First-principles data

## initially unpassivated molybdenum (100) surface with fluorine adsorbed to an areal density of 2.5 atoms/nm², 0.79 nm² cell
rev-vdW-DF2//r2SCAN+rVV10 results
remark: r2SCAN+rVV10 missed its lab check on level shifts; r2SCAN+rVV10's magnetism here may be an artefact
change in surface work function compared with the surface before modification: 0.42 eV